First-principles data

crystal, symmetry, case, functional, remark, result
HF on clean Ru(0001), -, associative (non-dissociative) adsorption at 0.99 nm⁻², r2SCAN+rVV10, -, minimum F-Ru distance between adsorbate F and surface Ru 2.45 Å; largest Δr(F–H) upon adsorption 0.020 Å
a free-standing (101) film of 8 cation layers cut from polar orthorhombic (Pca21) ZrO2, -, "polar axis c, with 1 × (OH⁻ added on the positive face and H⁺ added on the negative face) per 37 Å² cell", PBEsol on r2SCAN+rVV10 geometries, not checked against measurements; sensitive to the arrangement of H, E_vac(P+ face) − E_vac(P− face) 0.02 eV
gaseous GeH2I2, -, name: diiodogermane, CCSD(T)//ωB97X-D3(BJ), "not checked against measurements; probably a little low, as the bonds to iodine come out too short", VEA 0.32 eV; anion VDE 2.66 eV
amorphous Ta2O5 with 4.7 OH/nm², -, "reaction [C4H9O3P]H* + Hf(NMe2)4 → [C4H9O3P]Hf(NMe2)3* + HNMe2 (Hf(NMe2)4 = tetrakis(dimethylamido)hafnium) at a full inhibitor layer of butylphosphonic acid (bound by BuPO3H2 + OH* → PC4H10O3* + H2O; 4.7 per nm²), 1.27 nm² supercell", r2SCAN+rVV10, not checked against measurements; one patch of a glass that a learned potential made; the slab has a lower form, "reaction energy before product desorption, relative to the separated reactants 0.23 eV"
adlayer of SiH on the Si termination of C54-structured TiSi2(111), -, surface cell area 1.36 nm², rev-vdW-DF2, the surface itself rearranges, "work function Φ at 6.6 nm⁻² 4.51 eV; mean net charge per adsorbate from Bader analysis, coverage 6.6 per nm² -0.16 e; work function Φ at 8.8 nm⁻² 4.54 eV; mean net charge per adsorbate from Bader analysis, coverage 8.8 per nm² -0.14 e; work function Φ at 11.0 nm⁻² 4.55 eV; mean net charge per adsorbate from Bader analysis, coverage 11.0 per nm² -0.09 e"
CHOH adsorbed on Mo(110) precovered with 2.7 CH2CHCH2 per nm², -, 1.12 nm² cell, rev-vdW-DF2, this method missed its lab check on clean surfaces; an adsorbed state may be short-lived, "formation energy referenced to gas-phase CH4, H2O and H2 1.13 eV; ΔΔE_ads vs. clean surface (positive = weaker binding) 0.17 eV"
heavily aluminum-doped 3C-SiC (F-43m) with 0.926% silicon-site substitution (4.5×10²⁰ cm⁻³), -, "periodic dopants in the neutral charge state, lattice vectors of the r2SCAN-relaxed undoped host, spin-orbit effects omitted", LAK on r2SCAN geometries, not checked against measurements, "Fermi velocity relative to that of the undoped band, corrected for supercell zone folding 0.93; spectral weight of the band crossing EF after unfolding 81 %; Al character of the band at the Fermi surface 1.7 %; fraction of the band on the replaced host atom prior to doping, at the Fermi surface 0.3 %"
N occupying the oxygen site in amorphous 5:1:6 In-Ga-Zn oxide, -, "former O site (4 × Zn, originally 1.91, 1.93, 1.94, 1.98 Å), EF at CB edge, vs. 1/2 N2 and 1/2 O2", DD-PBE0, "a learned potential made the glass; not checked against measurements, and a related check on crystals missed; one site in one model", formation energy in charge state +1 6.54 eV; formation energy in charge state -1 3.92 eV
wurtzite AlN with Lu on 8.33% of the cation sites, -, "(0001) film at -2% biaxial strain, one quasi-random Al44Lu4N48 cell", r2SCAN, the same calculation in r2SCAN+rVV10 missed its lab check, high-frequency dielectric constant perpendicular to the c axis 4.37; ε∞ (E ∥ c) 4.59
gas-phase reaction TiCp(NMe2)3 + H2O → Ti(NMe2)3(OH) + CpH, -, -, CCSD(T)//PBE0-D3(BJ), not checked against measurements; the barrier from the reactants' complex may be much higher, single-step enthalpy of the transition state relative to separated reactants at 298 K 96.8 kJ mol⁻¹
quartz (SiO2), P3_221, "Li(i)-C(O), charge 0, C1 symmetry, local vibrational mode: the highest of 2 found about its light atoms, in a phonon gap", PBEsol at r2SCAN's lattice, "its lab check passed, but had no case like this; further local modes may be missing", harmonic wavenumber 957 cm⁻¹
gaseous Nb(O)Me3, -, -, PBE0-D3(BJ), a structure keeps a stray imaginary mode, "total dipole moment 2.74 D; HOMO level -8.07 eV; calculated HOMO/LUMO gap, ΔEH-L 6.44 eV; vibrational zero-point energy 278.2 kJ mol⁻¹; standard molar entropy S°_m(298 K) 406 J/(mol K); harmonic wavenumber of the strongest infrared band 1034 cm⁻¹"
Al-site S in the Σ5 (310)/[001] symmetric tilt GB of RuAl with the CsCl structure, -, number of solute atoms per unit GB area = 1.18 nm⁻², RPBE, not checked against measurements, "ΔE_seg, most stable site, referenced to the like site in bulk RuAl (negative for binding) -0.96 eV"
the gas-phase dissociative ionization e⁻ + Ta(NtBu)(NEtMe)3 → Ta(NtBu)(NEtMe)2⁺ (rearranged) + NEtMe + 2 e⁻, -, -, PBE0-D3(BJ)//ωB97X-D3(BJ), not checked against measurements, "Eth (thermochemical, 0 K) 9.42 eV"
a free-standing (100) film of 8 cation layers cut from tetragonal (P42/nmc) HfO2, -, "indexed on a 3.6 × 3.6 × 5.2 Å cell, with 3 HCl taken up on each face per 37 Å² cell", r2SCAN+rVV10, not checked against measurements; some molecules are loosely bound and turn easily; sensitive to the arrangement of H; the k-mesh can miss a band edge, mean ionization potential (IP) of the top and bottom surfaces 7.81 eV; Eea averaged over the two sides 3.48 eV; calculated energy band gap (counting any surface states) 4.34 eV
amorphous In-Ga-Zn oxide (In:Ga:Zn = 3:2:1), -, "Zn atom (bonded to 4 O at 1.89 to 2.02 Å), defect-free, quenched sample 2", HSE06 on r2SCAN geometries, "such values missed their lab check; a learned potential made the glass; the sign means little, as η is near 1", C_Q(⁶⁷Zn) 18.3 MHz